Simulation summary

We ran hybrid DFT (HSE06) on CsInBr2 (No. 166) (biaxial ε_∥ = +0.75%, (0001) plane) and found that its volume is 43.6 Å³/atom. When SrZrPt2 (No. 123) is calculated with DFT (r2SCAN), the volume is 21.8 Å³/atom.